When the Ta2AlC(0001)/RbHoSe2(0001) contact is calculated with r2SCAN+rVV10 with HSE06 band edges (remark: this method failed a lab check: a barrier's change between two metals on one substrate; 4f levels left out), the n-type Schottky barrier is 2.53 eV and the p-type Schottky barrier is 0.0386 eV.